DFT results

Ca$_3$CrN$_3$ (space group Cmcm), (001) surface, 10.0-Å-thick slab by LDA -> magnetic moment per atom 0.14 μB per atom
CoPd (space group P-6m2), (11-20) surface, 6.6-Å-thick slab by HSE12s -> electron work function 4.33 eV
In2Ga5Sb7 (space group Cm), As substituting for Sb (site 3 of 7), 1 in 21 by HSE06 -> substitution energy E$_{sub}$ -0.41 eV
Cu$_9$In$_2$Mg (space group C2/m), neutral copper-site vacancy (V$_\text{Cu}$) (site 1 of 3), supercell size: 36 atoms by vdW-DF2 -> density of states within about 0.4 eV of the Fermi energy 0.354 states/eV per atom
AlIn$_2$P$_3$ (space group Pm), neutral phosphorus interstitial (P$_\text{i}$), supercell size: 24 atoms by r²SCAN -> maximum atomic displacement in the host lattice 0.861 Å
F$_2$IKO$_2$ (space group Pca2$_1$) by HSE06 -> calculated direct gap E$_g$,dir 5.999 eV
monoclinic F$_6$Na$_3$Sc, (001) surface, 16.2-Å-thick slab by PBEsol -> calculated direct gap E$_g$,dir 6.419 eV
Cs2PoI6 (space group Fm-3m), Bi substituting for Po, 1 in 4 by PBEsol (remark: doubtful: the moment doesn't fit the electron count, so bands are partly filled on this k-mesh) -> calculated max. energy gap near E$_F$ 1.276 eV, calculated HOMO-LUMO gap 0.000 eV